Calculated properties

Task: estimate the r2SCAN result for B on Ga's site next to a vacancy of As in zinc-blende GaAs (space group F-43m) (charge +3) (remark: such values missed their lab check, which had only other elements; one k-point can split like atoms by about 0.3 eV).
Answer: mean initial-state Ga 2p binding energy shift of 3 atoms at 3.8 Å from the defect centre, relative to the pristine crystal 1.23 eV, mean initial-state Ga 2p binding energy shift of 6 atoms at 4.0 Å from the defect centre, relative to the pristine crystal 0.75 eV and mean initial-state Ga 2p binding energy shift of 3 atoms at 4.8 Å from the defect centre, relative to the pristine crystal 0.58 eV